Within r²SCAN, an O atom (neighbours In at 2.09 Å (which has 3 O), In at 2.20 Å (5 O), In at 2.30 Å (6 O); 3.23 Å from the defect) at an O vacancy (charge 0; the missing O was bonded to 3 In and 1 Ga; nearest metals In at 1.5 Å, In at 2.1 Å, In at 2.4 Å, Ga at 2.8 Å and In at 3.7 Å) in a-InGaZnO₄ (cooling rate 270 K/ps) (remark: such values missed their lab check; a learned potential made the glass) is found to have a quadrupole coupling C_Q of ¹⁷O of 4.59 MHz and a field-gradient asymmetry η of 0.82.